cubic BAs (F-43m), vanadium (V, which isn't a vacancy) on B's site, in its lowest form at each charge by r2SCAN (remark: not checked against measurements) => triply degenerate eigenvalue of the elastic dipole tensor (q = 0, > 0 for dilatation of the crystal) 15.6 eV